Simulation summary

crystal; space group; case; method; remark; result
Ba2ScFeO6; P4/mmm, no. 123; parallel spin alignment; BEEF-vdW; -; largest spin moment on one atom 2.532 μB
RbCrTe2O8; P-3; -; r2SCAN; -; largest spin moment on one atom 2.808 μB
TiNiCl6; P-31m, no. 162; -; HLE16; -; largest spin moment on one atom 1.332 μB
BaGdO6I; P312, no. 149; -; PBEsol+U; -; largest spin moment on one atom 6.990 μB
Cr2OTeBr2; Pmmn; at 1 GPa; HSE06; -; largest spin moment on one atom 3.241 μB
Cs2NaVI6; P-3m1, no. 164; -; HSE06; doubtful: the cells may be in different spin or electronic states, so their differences needn't come from the stated change; largest spin moment on one atom 2.025 μB
CuAs2O6; P-1, no. 2; -; r2SCAN+D3(BJ); -; largest spin moment on one atom 0.642 μB
Eu2H3I; P-3m1, no. 164; -; HSE06; -; largest spin moment on one atom 6.830 μB
SrB2MnO6; R-3, no. 148; ↑↑↓; r2SCAN; -; "largest spin moment on one atom 2.643 μB; energy relative to the parallel start 10.68 meV per Mn atom"
Rb3MnO4; I-42m, no. 121; -; DD-r2SCANH; -; largest spin moment on one atom 1.980 μB
Li2BaCrO4; I-42m; spins up-down-up-down; PBEsol; -; "largest spin moment on one atom 1.433 μB; energy relative to the parallel start -0.845 meV per Cr atom"
scheelite CeVO4; -; -; r2SCAN; -; largest spin moment on one atom 0.818 μB
K2MnGeF6; R-3, no. 148; (0001) biaxial strain, ε∥ = +2%, ε⊥ = 0; r2SCAN; -; "largest spin moment on one atom 4.594 μB; energy relative to the unstrained cell 4.520 meV/atom; mean in-plane stress, positive in tension 2.785 GPa"
RbMgCrCl6; P312, no. 149; -; HLE16; -; largest spin moment on one atom 3.472 μB
CeCu2BiO2Se2; P4mm, no. 99; -; HISS; -; largest spin moment on one atom 0.925 μB
Li3NpO4; Fmmm; -; r2SCAN; -; largest spin moment on one atom 1.734 μB